DFT results

| compound | case | method | remark | result |
|---|---|---|---|---|
| single O atom inserted into amorphous Ta<sub>50</sub>N<sub>32</sub>O<sub>18</sub> | in one cell, at the highest saddle of the easiest endless path, with nearby atoms Ta 1.94, Ta 2.01, Ta 2.10 Å away, without zero-point energy | r2SCAN | not checked against measurements; exchange with the host's own atoms wasn't searched, and may be easier; for H in metallic glasses such barriers are mostly above the measured ones; a learned potential made the glass | activation energy of permeability (per atom, from triplet-state O<sub>2</sub> gas) -1.46 eV; E<sub>a</sub> for diffusion 2.55 eV |
| HCl adsorbate on a clean TiO<sub>2</sub>(001) substrate (anatase phase) | coverage 0.78 per nm², intact | ωB97M-V//r2SCAN+rVV10 | not checked against measurements; the real surface's reconstruction is left out; at best metastable, as a reacted form is lower in r2SCAN+rVV10; a bond of the surface opens | adsorption energy, defined as E(adsorbate/surface) − E(surface) − E(free adsorbate) -0.45 eV |
| Cp adsorbed on Ru(10-15) | - | rev-vdW-DF2 | this method missed its lab check | formation energy w.r.t. CH<sub>4</sub>(g) + H<sub>2</sub>(g) 3.30 eV |
| gaseous Au(N2) | name: (dinitrogen)gold | ωB97M-V//ωB97X-D3(BJ) | - | Au 6s character of the orbital vacated on vertical ionization 95 %; RMS radius of the orbital vacated by vertical ionization 1.7 Å |